Calculated properties

[HSE06 ΔSCF] nitrided SiO2 film on the polar 4H-SiC surfaces, Si atom (bonded to 1 H at 1.48 Å and 3 C at 1.87 to 1.90 Å; bonded to the added H; 0.7 Å into the 4H-SiC from the interface at the Si face (0001) of 4H-SiC) at an O vacancy with added 2 H (charge 0; 1.3 Å into the amorphous SiO2 from the interface at the Si face (0001) of 4H-SiC) in a stack (remark: atoms' shifts narrowly missed their lab check; one small model of the interface; the frozen core made Si's shifts 12% too large in test molecules): Si 2p binding energy shift with respect to the average in the interior of defect-free 4H-SiC = -0.23 eV